Simulation summary

| compound | space group | system | method | remark | result |
|---|---|---|---|---|---|
| rutile GeO2 | P42/mnm | As on Ge's site next to Sb on Ge's site, in its lowest form at each charge | DD-r2SCAN | the pair may not be bound; its two charges lie on unlike sites or axes; not checked against measurements | transition level (2+/0) above Ev 4.16 eV; d(ET − EV)/dp, +2/0 level 34 meV/GPa; pressure coefficient of EC − ε(+2/0) 19 meV/GPa |
| amorphous In-Ga-Zn oxide (In:Ga:Zn = 1:3:6) | - | O atom (neighbours Ga at 1.86 Å (which has 4 O), Zn at 1.97 Å (5 O), Zn at 2.03 Å (4 O), Zn at 2.07 Å (4 O)), defect-free, quenched sample 6, 1 eV broadening, energy scale calibrated to ZnO's measured peak | LAK with a full core hole on r2SCAN geometries | such values missed their lab check; a learned potential made the glass | O K-edge XANES onset energy at σ = 0.25 Mb 532.61 eV; E_centroid (O K-edge XAS, 528–548 eV) 538.54 eV; X-ray energy at which the O K-edge absorption has its only peak 536.6 eV |